- ordered BaSe0.25S0.75 in Cmmm: r²SCAN+rVV10 gap slope with pressure -35.7 meV/GPa, computed gap slope with log volume 1.61 eV, computed least direct gap slope with log volume 1.61 eV, hydrostatic bulk modulus 45.0 GPa